First-principles data

Crystal & Symmetry & Case & Functional & Remark & Result \\
\hline
Ge1 Ni1 Pd1 & P4/nmm & - & HSEsol & - & near-Fermi-level density of states (DOS, window half-width ≈ 0.4 eV) 0.134 states/eV per atom \\
BaYB12 & P4/mmm & O substituting for B (site 1 of 3), 1 in 24 & PBEsol & - & near-Fermi-level density of states (DOS, window half-width ≈ 0.4 eV) 0.076 states/eV per atom \\
D019 WIr₃ & - & Cu_W defect, 1 of 6 replaced & PBEsol & - & near-Fermi-level density of states (DOS, window half-width ≈ 0.4 eV) 0.579 states/eV per atom \\
HfRhPtZn & I-4m2 & neutral Zn vacancy, 32-atom cell & MS-B86bl & - & near-Fermi-level density of states (DOS, window half-width ≈ 0.4 eV) 0.321 states/eV per atom \\
Mo1 N6 Ta5 & P6̄ & Mo_Ta⁰ defect (site 3 of 4), 36-atom simulation cell & SCAN+rVV10 & - & near-Fermi-level density of states (DOS, window half-width ≈ 0.4 eV) 0.316 states/eV per atom \\
Hf1 Mg1 Ni4 & F4̄3m & Ni_Mg⁰ defect, 24-atom simulation cell & PBEsol & - & near-Fermi-level density of states (DOS, window half-width ≈ 0.4 eV) 0.782 states/eV per atom \\
Al1 Ru4 Ti3 & Pmmm & Ru_Al⁰ defect, 32-atom simulation cell & PBEsol & doubtful: the average over energy may be far from the value at the Fermi level itself, and can even change the other way & near-Fermi-level density of states (DOS, window half-width ≈ 0.4 eV) 0.393 states/eV per atom \\
MgLa2Ir3Ga4 & P-4m2 & - & OFR2 & - & near-Fermi-level density of states (DOS, window half-width ≈ 0.4 eV) 0.678 states/eV per atom \\
In1 Ni1 Sb1 & F4̄3m & V_Sb⁰ defect, 24-atom simulation cell & PBEsol & - & near-Fermi-level density of states (DOS, window half-width ≈ 0.4 eV) 0.414 states/eV per atom \\
Ag6GaAl & P4/mmm & Mg substituting for Ag (next to 8 Ag and 4 Ga), 1 in 24 & HSE06 & - & near-Fermi-level density of states (DOS, window half-width ≈ 0.4 eV) 0.270 states/eV per atom \\
HfPdSi & P21/m & - & r2SCAN & - & near-Fermi-level density of states (DOS, window half-width ≈ 0.4 eV) 0.282 states/eV per atom \\
L12 Fe3Ga & Pm-3m & In substituting for Ga, 1 in 8 & HSE06 & - & near-Fermi-level density of states (DOS, window half-width ≈ 0.4 eV) 0.472 states/eV per atom; spin polarization near EF -40.21 %; M_tot per cell 68.87 Bohr magnetons; highest spin moment of any atom 3.086 Bohr magnetons \\
Cu4 Mn1 Te4 & I4̄2m & Bi_Te defect, 1 of 16 replaced & r2SCAN & - & near-Fermi-level density of states (DOS, window half-width ≈ 0.4 eV) 0.462 states/eV per atom; spin polarization near EF 18.86 %; M_tot per cell 14.64 Bohr magnetons; highest spin moment of any atom 4.140 Bohr magnetons \\
alpha-chromium & - & - & HSEsol & - & near-Fermi-level density of states (DOS, window half-width ≈ 0.4 eV) 0.426 states/eV per atom \\
C1 Ir1 Pd1 Y2 & P4/mmm & V_Pd⁰ defect, 40-atom simulation cell & r2SCAN & - & near-Fermi-level density of states (DOS, window half-width ≈ 0.4 eV) 0.396 states/eV per atom \\
Sc5 Sn3 & P6₃/mcm & V_Sn⁰ defect, 32-atom simulation cell & r²SCAN+SOC & - & near-Fermi-level density of states (DOS, window half-width ≈ 0.4 eV) 0.780 states/eV per atom \\
La5 O12 Ti2 & C2/m & V_Ti⁰ defect, 38-atom simulation cell & HISS & - & near-Fermi-level density of states (DOS, window half-width ≈ 0.4 eV) 0.670 states/eV per atom \\
Pt4Ni2GeSi2 & Pm & - & r2SCAN & - & near-Fermi-level density of states (DOS, window half-width ≈ 0.4 eV) 0.261 states/eV per atom \\
Sc3NiAu2 & P4/mmm & Pt substituting for Au, 1 in 8 & r²SCAN+SOC & - & near-Fermi-level density of states (DOS, window half-width ≈ 0.4 eV) 0.654 states/eV per atom \\
Al3 Pt1 Ru4 Ti2 & Cm & Ga_Al defect (next to 3 Al, 8 Ru and 3 Ti), 1 of 9 replaced & r2SCAN & - & near-Fermi-level density of states (DOS, window half-width ≈ 0.4 eV) 0.338 states/eV per atom \\
As2 Sc6 Se1 Te3 & C2/m & V_Sc⁰ defect (next to 2 As, 1 Se and 3 Te), 36-atom simulation cell & LDA & - & near-Fermi-level density of states (DOS, window half-width ≈ 0.4 eV) 0.469 states/eV per atom \\
Ag1 Mg1 Sn1 & I4/mmm & V_Sn⁰ defect, 30-atom simulation cell & LDA & - & near-Fermi-level density of states (DOS, window half-width ≈ 0.4 eV) 0.369 states/eV per atom \\
Pt4 Se5 Te5 Ti1 & P3m1 & P_Te defect (site 2 of 5), 6.67% P doping & r²SCAN+D3(BJ) & - & near-Fermi-level density of states (DOS, window half-width ≈ 0.4 eV) 0.359 states/eV per atom; spin polarization near EF 14.52 %; highest spin moment of any atom 0.207 Bohr magnetons \\
Ga2 Mo1 Ti3 & P4/mmm & - & rMS-RPBEl & - & near-Fermi-level density of states (DOS, window half-width ≈ 0.4 eV) 0.674 states/eV per atom \\